Computed values

rev-vdW-DF2 gives the band of the symmetric C-H stretch of CH3 bonded to Si (3 modes per cell) at the reacting site before the step O-SiMe3* + InMe3 → O-InMe2* + SiMe4 (earlier: SiMe3(NMe2) binds at O-H and loses NMe2 as HNMe2) on low-cristobalite SiO2(101) (single-silanol coverage: 4.9 nm⁻²) (slab model with a cell area of 1.6 nm²) (remark: not checked against measurements) an infrared intensity (per cell, field normal to the surface) of 2.5 km/mol. rev-vdW-DF2 predicts that the band of the bend of OH bonded to three Al (the lower in wavenumber of 2 such; one mode per cell) at the reacting site after the step O-SiMe3* + AlMe3 → O-AlMe2* + SiMe4 (earlier: SiMe3(NMe2) binds at O-H and loses NMe2 as HNMe2) on OH-terminated α-Al2O3(0001) with 15.3 bridging OH nm⁻² (slab model with a cell area of 1.4 nm²) (remark: not checked against measurements; the product may have lower forms; less sure, as it couples to atoms that were held) has an infrared intensity (per cell, field normal to the surface) of 17 km/mol. DFT-PBEsol gives the band of the antisymmetric stretch of H bonded to Ge and Si (one mode per cell) at the reacting site after the step Ge2H6(g) → Ge2H5* + H* (at neighbouring atoms of two dimers in one row (bare Si and bare Ge)) on silicon (001) (clean, 2x1 reconstruction) (slab model with a cell area of 2.4 nm²) (remark: not checked against measurements; the product may have lower forms) an infrared intensity (per cell, field normal to the surface) of 150 km/mol. DFT-PBEsol gives the band of the rock of NH2 bonded to Si (mixed with the antisymmetric Si-N stretch of NH bonded to two Si; 2 modes per cell) at the reacting site before the step N-H* + SiH3(NiPr2) → N-SiH3* + HNiPr2 on β-Si3N4(0001) with 6.0 NH2 and 6.0 NH per nm² (1.5 nm² cell) (remark: not checked against measurements; less sure, as it couples to atoms that were held) an infrared intensity (per cell, field normal to the surface) of 2.5 km/mol. DFT-PBEsol predicts that the band of the O-H stretch of weakly hydrogen-bonded OH bonded to Ga and In (one mode per cell) at the reacting site before the step O-Si(SiCl3)Cl2* + H2O → O-Si(SiCl3)Cl(OH)* + HCl (earlier: Si2Cl6 binds at O-H and loses Cl as HCl; SiCl3 = trichlorosilyl) on OH-terminated amorphous InGaZnO4 (6.9 OH nm⁻²) (slab model with a cell area of 1.2 nm²) (remark: not checked against measurements; one small patch, and a learned potential made the glass; rough, from few k-points) has an infrared intensity (per cell, summed over both in-plane directions) of 470 km/mol. DFT-PBEsol predicts that the band of the antisymmetric C-H stretch of CH3 bonded to C (3 modes per cell) at the reacting site after the step O-H* + AlEt3 → O-AlEt2* + C2H6 on hydroxylated (-111) surface of monoclinic HfO2 with 2.3 terminal OH/nm² and 2.3 bridging OH/nm² (slab model with a cell area of 1.3 nm²) (remark: not checked against measurements; the product may have lower forms; rough, from few k-points) has an infrared intensity (per cell, summed over both in-plane directions) of 94 km/mol.